Calculated properties

| Formula | Space group | Functional | Cell volume per atom [Å³ per atom] |
|---|---|---|---|
| Hg5SeTe4 | I4/mmm, tetragonal | r2SCAN meta-GGA | 27.6 |
| kesterite Ag2ZnGeS4 | I-4 | PBE+D3(BJ) | 21.3 |